At the harmonic transition-state theory on optB88-vdW//rev-vdW-DF2 level, CHC(a) → C2(a) + H(a) on the Ru(0001) facet (remark: the same calculation in rev-vdW-DF2 missed its lab check on barriers) shows a log10 of the forward rate coefficient in s⁻¹ at 200 °C of 0.2, a log10 of the forward rate coefficient in s⁻¹ at 300 °C of 2.6, a log10 of the forward rate coefficient in s⁻¹ at 400 °C of 4.2 and a log10 of the reverse rate constant in s⁻¹ at 300 °C, per site at unit coverages of 6.3.
At the harmonic transition-state theory on optB88-vdW//rev-vdW-DF2 level, CHC(O)CHC(C)O(a) → CC(O)CHC(C)O(a) + H(a) on the Rh(211) facet (remark: the same calculation in rev-vdW-DF2 missed its lab check on barriers) shows a log10 of the forward rate coefficient in s⁻¹ at 200 °C of 8.1, a log10 of the forward rate coefficient in s⁻¹ at 300 °C of 9.0, a log10 of the forward rate coefficient in s⁻¹ at 400 °C of 9.7 and a log10 of the reverse rate constant in s⁻¹ at 300 °C, per site at unit coverages of 4.0.
At the harmonic transition-state theory on r2SCAN+rVV10//rev-vdW-DF2 level, the reaction NH* + O* → OH* + N* on Si-terminated hexagonal MoSi2(10-11) (remark: the same calculation in rev-vdW-DF2 missed its lab check on barriers) shows a log10 of the forward rate constant in s⁻¹ at 200 °C, per site at unit coverages of 3.7, a log10 of the forward rate constant in s⁻¹ at 300 °C, per site at unit coverages of 5.4, a log10 of the forward rate constant in s⁻¹ at 400 °C, per site at unit coverages of 6.6 and a log10 of the reverse rate constant in s⁻¹ at 300 °C, per site at unit coverages of 12.8.
According to harmonic transition-state theory on RPBE//rev-vdW-DF2, *TiBr<sub>2</sub> → *TiBr + *Br on C54-TiSi<sub>2</sub>(111) (Si-terminated) has a log10 of the forward rate coefficient in s⁻¹ at 200 °C of 9.3, a log10 of the forward rate coefficient in s⁻¹ at 300 °C of 9.8, a log10 of the forward rate coefficient in s⁻¹ at 400 °C of 10.2 and a log10 of the reverse rate constant in s⁻¹ at 300 °C, per site at unit coverages of 10.2.
At the harmonic transition-state theory on optB88-vdW//rev-vdW-DF2 level, the reaction OOH* → OH* + O* on Cu(111) (remark: the same calculation in rev-vdW-DF2 missed its lab check on barriers) shows a log10 of the forward rate coefficient in s⁻¹ at 200 °C of 12.9, a log10 of the forward rate coefficient in s⁻¹ at 300 °C of 12.9, a log10 of the forward rate coefficient in s⁻¹ at 400 °C of 12.9 and a log10 of the reverse rate constant in s⁻¹ at 300 °C, per site at unit coverages of -9.3.
At the harmonic transition-state theory on rev-vdW-DF2 level, the reaction (CH3)3CN* → CH3C(CH3)N* + CH3* on N-terminated ε-TaN(10-11) (remark: this method missed its lab check on barriers) shows a log10 of the forward rate coefficient in s⁻¹ at 200 °C of 1.7, a log10 of the forward rate coefficient in s⁻¹ at 300 °C of 3.7, a log10 of the forward rate coefficient in s⁻¹ at 400 °C of 5.1 and a log10 of the reverse rate constant in s⁻¹ at 300 °C, per site at unit coverages of 0.7.
At the harmonic transition-state theory on r2SCAN+rVV10//rev-vdW-DF2 level, CF<sub>2</sub>O(a) → CF<sub>2</sub>(a) + O(a) on the W(110) facet (remark: the same calculation in rev-vdW-DF2 missed its lab check on barriers) shows a log10 of the forward rate coefficient in s⁻¹ at 200 °C of 12.5, a log10 of the forward rate coefficient in s⁻¹ at 300 °C of 12.6, a log10 of the forward rate coefficient in s⁻¹ at 400 °C of 12.7, a log10 of the reverse rate constant in s⁻¹ at 300 °C, per site at unit coverages of 0.4 and a log10 of the reaction probability per gas-surface collision at 300 °C of 0.0.
According to harmonic transition-state theory on RPBE//rev-vdW-DF2, the reaction Cu(dmap)2* → Cu(CH3N(CH3)CH2CH(CH2)O)(dmap)* + H* on Al-terminated θ-CuAl2(001) (dmap: 1-dimethylamino-2-propoxide) has a log10 of the forward rate coefficient in s⁻¹ at 200 °C of -4.8, a log10 of the forward rate coefficient in s⁻¹ at 300 °C of -1.7, a log10 of the forward rate coefficient in s⁻¹ at 400 °C of 0.4 and a log10 of the reaction probability per gas-surface collision at 300 °C of 0.0.
According to harmonic transition-state theory on r2SCAN+rVV10//rev-vdW-DF2, the dissociation of adsorbed SiHI<sub>3</sub> into adsorbed SiHI<sub>2</sub> and adsorbed I on the Ru/Si-terminated (110) surface of CsCl-type RuSi (remark: the same calculation in rev-vdW-DF2 missed its lab check on barriers; it probably has a faster way to split; DFT didn't follow the whole path) has a log10 of the forward rate coefficient in s⁻¹ at 200 °C of 11.6, a log10 of the forward rate coefficient in s⁻¹ at 300 °C of 11.8, a log10 of the forward rate coefficient in s⁻¹ at 400 °C of 11.9, a log10 of the reverse rate constant in s⁻¹ at 300 °C, per site at unit coverages of -5.7 and a log10 of the reaction probability per gas-surface collision at 300 °C of 0.0.
According to harmonic transition-state theory on r2SCAN+rVV10//rev-vdW-DF2, the reaction CN* → C* + N* on Mo(111) (remark: the same calculation in rev-vdW-DF2 missed its lab check on barriers) has a log10 of the forward rate coefficient in s⁻¹ at 200 °C of 4.2, a log10 of the forward rate coefficient in s⁻¹ at 300 °C of 5.7, a log10 of the forward rate coefficient in s⁻¹ at 400 °C of 6.8 and a log10 of the reverse rate constant in s⁻¹ at 300 °C, per site at unit coverages of 4.3.
According to harmonic transition-state theory on r2SCAN+rVV10//rev-vdW-DF2, hydrogen transfer from adsorbed SiH<sub>2</sub>Br to the Si-terminated TiSi(210) surface (b < c < a setting) to form adsorbed SiHBr (remark: the same calculation in rev-vdW-DF2 missed its lab check on barriers) has a log10 of the forward rate coefficient in s⁻¹ at 200 °C of 9.9, a log10 of the forward rate coefficient in s⁻¹ at 300 °C of 10.5, a log10 of the forward rate coefficient in s⁻¹ at 400 °C of 10.9 and a log10 of the reverse rate constant in s⁻¹ at 300 °C, per site at unit coverages of 11.6.
According to harmonic transition-state theory on rev-vdW-DF2, the elementary step CH<sub>2</sub>OH* → CH<sub>2</sub>* + OH* on Ti<sub>5</sub>Si<sub>3</sub>(0001) with mixed Si/Ti termination (remark: this method missed its lab check on barriers; the program warned about an electronic state) has a log10 of the forward rate coefficient in s⁻¹ at 200 °C of 12.1, a log10 of the forward rate coefficient in s⁻¹ at 300 °C of 12.3, a log10 of the forward rate coefficient in s⁻¹ at 400 °C of 12.4 and a log10 of the reverse rate constant in s⁻¹ at 300 °C, per site at unit coverages of -7.7.
At the harmonic transition-state theory on rev-vdW-DF2 level, loss of one H atom from adsorbed CH<sub>3</sub>CHCH<sub>3</sub> to the surface, forming CH<sub>3</sub>CCH<sub>3</sub>* and H*, on Si-terminated NiSi<sub>2</sub>(111) (remark: this method missed its lab check on barriers) shows a log10 of the forward rate coefficient in s⁻¹ at 200 °C of -4.5, a log10 of the forward rate coefficient in s⁻¹ at 300 °C of -1.4, a log10 of the forward rate coefficient in s⁻¹ at 400 °C of 0.7 and a log10 of the reverse rate constant in s⁻¹ at 300 °C, per site at unit coverages of 7.6.
According to harmonic transition-state theory on rev-vdW-DF2, the reaction Ni(dmap)2* → Ni(CH3N(CH3)CH2C(CH3)O)(dmap)* + H* on Ni-terminated δ-Ni2Si(100) (axes b < a < c) (dmap: 1-dimethylamino-2-propoxide) (remark: this method missed its lab check on barriers; the barrier may be too low, as DFT didn't follow the whole path) has a log10 of the forward rate coefficient in s⁻¹ at 200 °C of 2.6, a log10 of the forward rate coefficient in s⁻¹ at 300 °C of 4.5, a log10 of the forward rate coefficient in s⁻¹ at 400 °C of 5.8, a log10 of the reverse rate constant in s⁻¹ at 300 °C, per site at unit coverages of -2.7 and a log10 of the reaction probability per gas-surface collision at 300 °C of 0.0.
At the harmonic transition-state theory on r2SCAN+rVV10//rev-vdW-DF2 level, CH<sub>2</sub>C(a) → CH<sub>2</sub>(a) + C(a), CoAl(110), Al/Co termination (remark: the same calculation in rev-vdW-DF2 missed its lab check on barriers; the slab's lower magnetic state isn't used) shows a log10 of the forward rate coefficient in s⁻¹ at 200 °C of -8.7, a log10 of the forward rate coefficient in s⁻¹ at 300 °C of -4.9 and a log10 of the forward rate coefficient in s⁻¹ at 400 °C of -2.3.
According to harmonic transition-state theory on rev-vdW-DF2, the reaction Si(CH3)2(N(C(CH3)(NCH3))(CH3))* → Si(CH3)(N(C(CH3)(NCH3))(CH3))* + CH3* on Ir(111) (remark: this method missed its lab check on barriers; only an estimate, as no saddle converged) has a log10 of the forward rate coefficient in s⁻¹ at 200 °C of 7.9, a log10 of the forward rate coefficient in s⁻¹ at 300 °C of 8.7, a log10 of the forward rate coefficient in s⁻¹ at 400 °C of 9.3 and a log10 of the reverse rate constant in s⁻¹ at 300 °C, per site at unit coverages of 3.4.
According to harmonic transition-state theory on optB88-vdW//rev-vdW-DF2, the reaction Pt(acac)2* → Pt(acac)* + acac* on Si-terminated PtSi(011) (axes b < a < c) (acac: acetylacetonate) (remark: the same calculation in rev-vdW-DF2 missed its lab check on barriers; DFT didn't follow the whole path) has a log10 of the forward rate coefficient in s⁻¹ at 200 °C of 8.6, a log10 of the forward rate coefficient in s⁻¹ at 300 °C of 9.1, a log10 of the forward rate coefficient in s⁻¹ at 400 °C of 9.4, a log10 of the reverse rate constant in s⁻¹ at 300 °C, per site at unit coverages of -17.5 and a log10 of the reaction probability per gas-surface collision at 300 °C of 0.0.
At the harmonic transition-state theory on optB88-vdW//rev-vdW-DF2 level, the reaction Co(Cp)* → Co(cyclo[CCHCHCHCH])* + H* on Co(0001) (remark: the same calculation in rev-vdW-DF2 missed its lab check on barriers) shows a log10 of the forward rate coefficient in s⁻¹ at 200 °C of 2.2, a log10 of the forward rate coefficient in s⁻¹ at 300 °C of 4.1, a log10 of the forward rate coefficient in s⁻¹ at 400 °C of 5.4 and a log10 of the reverse rate constant in s⁻¹ at 300 °C, per site at unit coverages of 6.0.
At the harmonic transition-state theory on rev-vdW-DF2 level, the reaction Ir(PF3)2* → Ir(PF3)* + PF3* on Al/Ir-terminated IrAl(110) (remark: this method missed its lab check on barriers; an earlier saddle may be higher) shows a log10 of the forward rate coefficient in s⁻¹ at 200 °C of -0.8, a log10 of the forward rate coefficient in s⁻¹ at 300 °C of 1.5, a log10 of the forward rate coefficient in s⁻¹ at 400 °C of 3.1 and a log10 of the reverse rate constant in s⁻¹ at 300 °C, per site at unit coverages of 2.2.
At the harmonic transition-state theory on RPBE//rev-vdW-DF2 level, loss of one H atom from adsorbed AlH(CH<sub>3</sub>O) to the surface, forming Al(CH<sub>3</sub>O)* and H*, on Al-terminated Al<sub>3</sub>Ta(110) (remark: the saddle is mainly another motion than the bond's breaking) shows a log10 of the forward rate coefficient in s⁻¹ at 200 °C of 3.7, a log10 of the forward rate coefficient in s⁻¹ at 300 °C of 5.2, a log10 of the forward rate coefficient in s⁻¹ at 400 °C of 6.3 and a log10 of the reverse rate constant in s⁻¹ at 300 °C, per site at unit coverages of 12.9.
According to harmonic transition-state theory on optB88-vdW//rev-vdW-DF2, the formation of Mo(NH<sub>2</sub>)* and F* from Mo(NH<sub>2</sub>)F* on the Mo/N-terminated β-Mo<sub>2</sub>N(001) slab (remark: the same calculation in rev-vdW-DF2 missed its lab check on barriers; the program warned about an electronic state) has a log10 of the forward rate coefficient in s⁻¹ at 200 °C of 1.1, a log10 of the forward rate coefficient in s⁻¹ at 300 °C of 3.2, a log10 of the forward rate coefficient in s⁻¹ at 400 °C of 4.7 and a log10 of the reverse rate constant in s⁻¹ at 300 °C, per site at unit coverages of 10.0.
At the harmonic transition-state theory on rev-vdW-DF2 level, loss of one Cl atom from adsorbed SiBrCl<sub>2</sub> to the surface, forming SiBrCl* and Cl*, on Si-terminated TaSi<sub>2</sub>(10-12) (remark: this method missed its lab check on barriers) shows a log10 of the forward rate coefficient in s⁻¹ at 200 °C of 11.1, a log10 of the forward rate coefficient in s⁻¹ at 300 °C of 11.4, a log10 of the forward rate coefficient in s⁻¹ at 400 °C of 11.6 and a log10 of the reverse rate constant in s⁻¹ at 300 °C, per site at unit coverages of 10.0.
According to harmonic transition-state theory on optB88-vdW//rev-vdW-DF2, the reaction AlH2(EtCp)* → AlH(EtCp)* + H* on Al-terminated RuAl(100) (remark: the same calculation in rev-vdW-DF2 missed its lab check on barriers) has a log10 of the forward rate coefficient in s⁻¹ at 200 °C of 3.9, a log10 of the forward rate coefficient in s⁻¹ at 300 °C of 5.6, a log10 of the forward rate coefficient in s⁻¹ at 400 °C of 6.8, a log10 of the reverse rate constant in s⁻¹ at 300 °C, per site at unit coverages of 11.4 and a log10 of the reaction probability per gas-surface collision at 300 °C of 0.0.
At the harmonic transition-state theory on rev-vdW-DF2 level, the reaction AlH(CH3)F* → Al(CH3)F* + H* on Al-terminated γ-TiAl(110) (remark: this method missed its lab check on barriers) shows a log10 of the forward rate coefficient in s⁻¹ at 200 °C of 12.7, a log10 of the forward rate coefficient in s⁻¹ at 300 °C of 12.7, a log10 of the forward rate coefficient in s⁻¹ at 400 °C of 12.7, a log10 of the reverse rate constant in s⁻¹ at 300 °C, per site at unit coverages of 8.5 and a log10 of the reaction probability per gas-surface collision at 300 °C of 0.0.